r²SCAN+U predicts that YBiFe2O6 (R3) has a mean vibrational wavenumber of the Y sublattice of 169 cm-1, a mean vibrational wavenumber of the Bi sublattice of 101 cm-1, a mean vibrational wavenumber of the Fe sublattice of 251 cm-1 and a mean vibrational wavenumber of the O sublattice of 390 cm-1. DFT-r2SCAN gives pyrite-type SnO2 (Pa-3) a mean vibrational wavenumber of the Sn sublattice of 203 cm-1 and a mean vibrational wavenumber of the O sublattice of 472 cm-1. DFT-r2SCAN predicts that YWN<sub>3</sub> (R3c) has a mean vibrational wavenumber of the Y sublattice of 156 cm-1, a mean vibrational wavenumber of the W sublattice of 178 cm-1 and a mean vibrational wavenumber of the N sublattice of 514 cm-1. DFT-r2SCAN predicts that U<sub>2</sub>RuC<sub>2</sub> (I4/mmm) has a mean vibrational wavenumber of the U sublattice of 120 cm-1, a mean vibrational wavenumber of the Ru sublattice of 130 cm-1 and a mean vibrational wavenumber of the C sublattice of 435 cm-1.